Computed values

formula; space group; theory; result
wolframite InTaO4; P2/c; r2SCAN meta-GGA; "lattice thermal conductivity along the a axis at 300 K from the Boltzmann transport equation with r2SCAN 12.71 W/m·K; phonon thermal conductivity along b at 300 K from r²SCAN Boltzmann transport calculations 9.54 W/m·K; κ_ph ∥ c (300 K, BTE, r2SCAN) 16.01 W/m·K; phonon MFP at 50% of cumulative κ_L at 300 K from the Boltzmann transport equation with r2SCAN 49.0 nm; average LTC at 300 K excluding isotope scattering, from r2SCAN Boltzmann transport calculations 12.77 W/m·K; relative weight of four-phonon processes in the scattering of heat-conducting phonons at 300 K (r2SCAN Boltzmann transport) 3.7 %"
Ni3InGe2; P6/mmm; r²SCAN, from the optical spectrum; free-carrier plasma energy 4.76 eV